Simulation summary

At the r2SCAN+rVV10 level, Mg3Zr4N7 [C2/m, No. 12] shows an elastic shear modulus of 155 GPa and a tensile modulus of 375 GPa.
At the HSE06 hybrid DFT level, GaSbHBr [P3m1, No. 156] shows a computed bandgap energy of 1.44 eV.